First-principles data

## amorphous In-Ga-Zn oxide (In:Ga:Zn = 1:2:1), Ga atom (bonded to 5 O; 3.88 Å from the defect) at an O vacancy (charge +2; the missing O was bonded to 3 Ga; nearest metals Ga at 2.5 Å, Ga at 2.6 Å, Ga at 2.8 Å, Zn at 3.5 Å and Ga at 3.6 Å)
LAK on r²SCAN geometries results
remark: such values missed their lab check; a learned potential made the glass; includes a lasting rearrangement of the glass
⁷¹Ga C_Q: -11.3 MHz